First-principles data

DFT (r2SCAN) run on Ti on Hf's site near the interface of monoclinic HfO2(001) on amorphous SiO2, 0.8 Å into the monoclinic HfO2 from interface 2, at a site bonded to 7 O (remark: one site in one model; a lower electronic state wasn't relaxed; the same calculation in HSE06 missed its lab check) finished: effective correlation energy U (charge -1) = 1.37 eV
DFT (r2SCAN) run on interstitial-type O defect near the boundary of non-crystalline La₂O₃ on non-crystalline SiO₂, a-La₂O₃ side, 5.3 Å from interface 1, nearest neighbors 3 La and 1 O (q = +2), 4 La (q = -2) (remark: one site in one model; includes a wider rearrangement of the stack; the same calculation in HSE06 missed its lab check) finished: effective correlation energy U (charge 0) = 1.05 eV